Simulation summary

Compound; Space group; Theory; Volume [Å³ per atom]
monoclinic In1 Pd1; #12; DFT-PBEsol; 18.3
monoclinic Cu4 La1 Si2; #10; PET-OMAD-S (machine-learned potential); 15.1